Computed values

1. Ta3Ni2Si(100) surface [#227], terminated by half a plane of Si over 2 Ni: r2SCAN meta-GGA outward relaxation of surface Si atoms relative to the slab center -0.20 Å
2. SmCu4Ag [F-43m], (100) surface, ending in half a plane of Ag over 2 Cu: r2SCAN meta-GGA isotropic surface stress f (tensile positive) 0.7 N/m